{"compound": "paired Y_Hf and V_O at the 180° DW on (010) in o-Hf0.5Zr0.5O2 (Pca2_1)", "system": "tetragonal pattern preserved, polar layers aligned, layered cation ordering along c, charge state +1, defect at (0, 0, 0) and (-0.25, -0.25, 0.25) in the nonpolar parent cell, 3-fold coordinated O site, one defect per 53 Å² of wall area", "method": "HSE06 on r2SCAN+rVV10 geometries", "remark": "not checked against measurements; uncorrected for its images' field, which can attract the wall", "magnitude of the defect energy difference between the two domains [eV]": 0.046}